First-principles data

r²SCAN gives Ti₆AlSn (P-3m1, trigonal) (2 + 2 superlattice) a volume of 17 Å^3/atom. PET-MAD-S 1.6 (machine-learned potential) gives ReSSe (F-43m, cubic) a Voigt–Reuss–Hill shear modulus of 52.69 GPa, a Hill-averaged Young's modulus of 133.6 GPa, an elastic stiffness constant C11 of 151.3 GPa, an elastic stiffness constant C12 of 67.91 GPa, an elastic stiffness constant C44 of 61.62 GPa and an ω_max(Γ) of the simulation cell of 433.5 cm⁻¹. Measurements on NbCo2 (Fd-3m) find a band gap of 0 eV (MgCu2 type, a metal, no gap). MS2 predicts that C15 NbCo2 (Fd-3m) has a theoretical bandgap of 0.0 eV. EAM (force field) gives Ni₃Au (C2/m, monoclinic) a K_0 of 139 GPa. PBEsol predicts that MnRuAs₂P₂ (P2/m, monoclinic) (1 + 1 superlattice) has a volume of 15 Å^3/atom. As measured, RuO2 (P42/mnm) has a formation enthalpy of -72.8 kcal/mol (298 K). MS-PBEl predicts that modified-fluorite ruthenium oxide (remark: doubtful: it includes the strain energy of another functional's geometry) has an E_form of -0.8 eV atom⁻¹. SevenNet-0 (machine-learned potential) predicts that CoN (F-43m) has a volume of 10 Å^3/atom. BLYP gives Zr4Co4NiPd (Pmmm) (1 + 1 superlattice) (remark: doubtful: it includes the strain energy of another functional's geometry) an E_form of -0.4 eV atom⁻¹. PBEsol predicts that NbVFe (P4/mmm, tetragonal) (1 + 1 superlattice) has an E_form of 0.0 eV atom⁻¹. r²SCAN gives TaMnNi2 (I4/mmm) a density of states within about 0.4 eV of the Fermi energy of 0.637 states/eV per atom, a spin polarisation of the electronic states near the Fermi level of -47.77 % and a maximum atom-resolved spin moment of 2.904 μB. PET-OMat-S (machine-learned potential) gives Ir4GaSn2Pb (P-6m2) (2 + 2 superlattice) a volume of 20 Å^3/atom. PET-OMat-S (machine-learned potential) gives HfZrB₄ (P6/mmm, hexagonal) (1 + 1 superlattice) an elastic stiffness constant C44 of 253.5 GPa, a Poisson's ratio (Voigt–Reuss–Hill average) of 0.127, an aggregate compressional wave velocity V_P of 7.957 km/s, a speed of sound (shear waves, polycrystal) of 5.199 km/s and a θ_D from elastic constants of 784.3 K. LDA gives Mg₂Cd₂CoCu₃ (P4mm, tetragonal) (1 + 1 superlattice) a θ_D from elastic constants of 300.9 K. OFR2 gives Nb₆AlSb (Pm-3, cubic) (1 + 1 superlattice) a volume of 18 Å^3/atom. PET-OMAD-S (machine-learned potential) gives MgAu2Al (P63/mmc) a K_0 of 105 GPa. LDA predicts that MoTeSeF (P2/m) (1 + 1 superlattice) has a theoretical bandgap of 0.0 eV.